compound  space group  case  functional  remark  result
GaAl2SbP2  Cm  -  PET-MAD-S 1.6 (machine-learned potential)  -  bulk modulus 68 GPa
Hf₃S₂Se₂Te₂  C2/m  -  DFT (LDA)  -  electronic DOS in a window of about ±0.4 eV centered on the Fermi energy 0.195 states/eV per atom
InAl₃PSb₃  R3m  [11-20] axis strained by -3%, remaining dimensions unchanged  PET-OMAD-S+D3(BJ) (machine-learned potential)  without LO-TO splitting  maximum zone-center phonon frequency (no LO-TO splitting) 437 cm⁻¹
TaW₅  P-3m1  -  SG4  -  atomic volume 16.0 Å^3/atom
CaMg₂Bi₂  P-3m1  biaxial ε_∥ = +1.5%, (0001) plane  DFT-PBEsol  without LO-TO splitting  maximum zone-center phonon frequency (no LO-TO splitting) 229 cm⁻¹
Sr₃SbBr₃  Pm-3m  -  DFT-HSE06  -  formation energy per atom -1.98 eV atom⁻¹
PbCd₃S₄  Cm  ε_biax = +3% in the (100) plane, all other strains zero  DFT-HSE06  -  nearest-neighbor distance averaged over all atoms 2.598 Å; minimum first-shell coordination distance d_min of Cd 2.550 Å; maximum first-shell bond length around cadmium 2.713 Å
Ta₂Ti₂CN₃  Pm  at the lattice parameters of Ta₂W₂CN₃  DFT-PBEsol  -  electronic DOS in a window of about ±0.2 eV centered on the Fermi energy 0.634 states/eV per atom; spin polarization near the Fermi level 9.14 %; maximum local spin moment 0.239 μ_B